Computed values

Q: What does r²SCAN+rVV10 give for the reaction Hf(NEtMe)4 → C12H31HfN4* + H* (by C-H scission; Hf(NEtMe)4 = tetrakis(ethylmethylamido)hafnium) on H-covered Ru(0001) (1 ML, fcc sites) (1.01 nm² of surface per supercell) (remark: crowded by its periodic images)?
A: The d$_{TS}$(C–H) of the bond cleaved in the reaction is 2.65 angstrom, the lower bound on the magnitude of the imaginary vibrational frequency at the transition state is 493 cm-1 and the zero-point energy of the transition state less that of the separated reactants is -0.12 eV.

Q: What does transition-state theory on optB88-vdW//r²SCAN+rVV10 give for the reaction RuCpEt(CO)2 → Ru(C5H5)(CO)2* + Et* (RuCpEt(CO)2 = dicarbonyl(cyclopentadienyl)(ethyl)ruthenium) at a full inhibitor layer of bis(dimethylamino)dimethylsilane (bound by SiMe2(NMe2)2 → SiC4H12N* + C2H6N*; 1.1 per nm²), less one molecule per cell, on pristine TiN(100) (in-plane cell area 1.78 nm², pressure of the gas 10 Pa) (remark: not checked against measurements; its electronic state is in doubt; with estimated vibrations)?
A: The activation energy for reaction out of the adsorbed state from the Arrhenius equation at 250 °C is 0.80 eV, the log10 of the rate constant from the adsorbed state in s⁻¹ at 250 °C is 7.1, the common logarithm of the rate coefficient for the reverse process (per second) at 250 °C is -0.1 and the log10 of the forward rate per site in s⁻¹ at 250 °C, ignoring the reverse reaction is 3.0.